Simulation summary

Within r2SCAN meta-GGA, rhombohedral MgAgCl3 (#148) (remark: doubtful) is found to have a m_h* (harmonic average over directions) of 2.364 mₑ.